Simulation summary

Q: What does r²SCAN give for IrTaSi [F-43m]?
A: The directionally averaged hole effective mass (harmonic mean) is 0.675 m₀.

Task: estimate the optB88-vdW result for SrBa3O4 [Pm-3m] (+1.5% [110]/[001] shear strain).
Answer: calculated VBM–CBM gap 2.21 eV

Q: What does SevenNet-0 (machine-learned potential) give for WRhNi4 [F-43m]?
A: The longitudinal acoustic velocity (polycrystalline average) is 5.431 km s⁻¹, the transverse wave speed cT in a polycrystalline solid is 2.631 km s⁻¹ and the Debye temperature (elastic) is 386.1 K.

Q: What does PET-MAD-S 1.6 (machine-learned potential) give for In6N3PAs2 [P31m]?
A: The Voigt–Reuss–Hill shear modulus is 33.71 GPa, the aggregate Young's modulus Y (VRH) is 89.19 GPa, the second-order elastic constant C11 is 131.0 GPa, the second-order elastic constant C12 is 60.08 GPa, the second-order elastic constant C13 is 52.60 GPa and the second-order elastic constant C33 is 165.2 GPa.

Q: What does GGA-PBEsol give for Cd4MgTe5 [I-4m2]?
A: The Debye temperature (elastic) is 162.8 K.

Task: estimate the HSE result for ZnCd2MgSe4 [Cm].
Answer: mass per unit volume 4.873 g/cm^3, average distance from each atom to its closest neighbor 2.547 Å, length of lattice vector a 15.66 Å, b lattice parameter 4.230 Å, length of lattice vector c 7.337 Å and lattice parameter β (conventional cell) 117.9 deg

Task: estimate the GGA-PBEsol result for Cu4InLa3O8 [R-3m].
Answer: bulk modulus B0 114 GPa

Q: What does HSE give for platinum monosulfide (PtS) [P42/m]?
A: The calculated VBM–CBM gap is 1.27 eV.
As measured, PtS (tetragonal, B17, P42/mmc) has an optical gap of 0.8 eV (polycrystal).

Task: estimate the HISS result for CdPtW [P4/nmm].
Answer: cell volume per atom 16.7 Å³ per atom

Task: estimate the r²SCAN result for D022 tantalum trialuminide (-1% (100) biaxial strain).
Answer: calculated VBM–CBM gap 0.00 eV
As measured, unstrained TaAl3 (I4/mmm) has a band gap of 0 eV (metallic, no gap).

Task: estimate the GGA-PBEsol result for Lu4Se5S [Pm].
Answer: static dielectric constant ε0 15.3

Q: What does HSE06+D3(BJ) give for WNbSSe3 [P3m1]?
A: The DOS within ~0.2 eV of EF is 0.375 states/eV per atom.